crystal, space group, case, theory, remark, substitution energy [eV]
tetragonal ordered Hf2Ge0.5Si0.5, P4/mcc, "Zr replacing Hf, 1 out of 16", HSE06, -, -0.12
Mn6CoPt, P4/mmm, "Ir substituting for Co, 1 in 4", PBEsol, doubtful, -0.44
rhombohedral Ti3InN, R-3m, "Se replacing N, 1 out of 7", SevenNet-l3i5 (machine-learned potential), -, 2.74
cubic ordered Sr0.125Ca0.875, Fm-3m, "Ba replacing Sr, 1 out of 4", rev-vdW-DF2, doubtful: it includes the strain energy of another functional's geometry, 0.09
C40 chromium disilicide, -, "W replacing Cr, 1 out of 9", r2SCAN+rVV10, -, 0.31
A15 Mo3Ge, -, "Rh replacing Mo, 1 out of 24", r2SCAN-L, doubtful: it includes the strain energy of another functional's geometry, 0.67
tetragonal Ag2CuSnS4, I-4, "In replacing Sn, 1 out of 4", r2SCAN, -, 0.03
Ta2GaC MAX phase, P63/mmc, "Sn replacing Ga, 1 out of 8", r2SCAN+SOC, doubtful: it includes the strain energy of another functional's geometry, 0.86
β′-molybdic oxide, -, "Cd replacing Mo (4-fold site), 1 out of 8", SCAN+rVV10, doubtful: it includes the strain energy of another functional's geometry, 11.32
orthorhombic BaCu2Ga5, Immm, "Ni replacing Cu, 1 out of 8", PET-OMat-S (machine-learned potential), -, -0.55
monoclinic Ca2Nb3O8, C2/m, "Ta replacing Nb (site 2 of 2), 1 out of 6", HSE06, doubtful: it includes the strain energy of another functional's geometry, -0.83
Sc2Ni4GaGe3, P-4m2, "Cd substituting for Ga, 1 in 4", rev-vdW-DF2, doubtful: it includes the strain energy of another functional's geometry, 1.37
monoclinic Au3SnP7, P21/m, "Sb replacing Sn, 1 out of 4", PBEsol, -, 0.92
cubic V4PS8, F-43m, "In replacing vanadium, 1 out of 8", r2SCAN, doubtful: it includes the strain energy of another functional's geometry, 1.55
tetragonal Cu3AsTe4, I-42m, "Ge replacing As, 1 out of 4", PBEsol, -, -0.64
antifluorite lithia, -, "Si replacing O, 1 out of 16", LDA, doubtful: it includes the strain energy of another functional's geometry, 10.89